| compound | system | functional | remark | axial ⁹¹Zr hyperfine coupling b (A∥ = a + 2b) [MHz] |
|---|---|---|---|---|
| baddeleyite (ZrO2) | Cl–H complex (Cl_O–H_i), charge -1, spin 1/2, on the O site with 3 Zr at a mean 2.09 Å, about C1 symmetry, nucleus: Zr with 6 O at 2.12 to 2.30 Å and 1 Cl at 2.47 Å, with the most spin | DD-PBE0 on HSE06 geometries | hardly checked against measurements for such a metal; the orbital term is left out, and may be large; the isotropic part lacks core polarization | 11.3 |